Computed values

* germanium (Fd-3m, No. 227), ordered alloy formed by replacing 1 out of every 32 Ge atoms with Si, neutral Ge31Si cell of symmetry I-43m, in tension along [111], other stresses relaxed: r²SCAN smallest germanium–germanium separation at maximum stress between atoms that were neighbours at zero strain 2.49 Å, largest separation of initially neighboring germanium atoms at the highest stress reached 2.87 Å, minimum Ge–Si distance at maximum stress among atoms that are neighbors in the unstrained crystal 2.44 Å, maximum Ge–Si bond length at peak stress (bonds as defined in the unstrained crystal) 2.79 Å